{"formula": "sapphire (Al₂O₃)", "case": "Niᵢ center, charge -1, spin 1/2, about C1 symmetry, nucleus: O with 4 Al at 1.79 to 2.15 Å, 2.72 Å from the atom with the most spin", "xc": "r2SCAN on HSE06 geometries", "remark": "this charge is never the stable one", "¹⁷O quadrupole coupling constant [MHz]": 1.52, "site spin magnetisation (Voronoi-cell integration) [electrons]": 0.028}